At the DFT (r2SCAN) level, monoclinic Sr₃Al₂In₄ in C2/m, no. 12 (remark: without LO-TO splitting) shows a highest phonon wavenumber at q = 0 (without LO–TO splitting) of 262 cm⁻¹.